Compound; Symmetry; Method; Average volume per atom [A^3/atom]
Sr23Ca8GaO32; P4/mmm; r²SCAN0; 16.0